Computed values

Compound & Space group & Theory & Formation energy [eV/atom] \\
\hline
Pb4SSe2Te & R3m & vdW-DF-C09 & -0.59 \\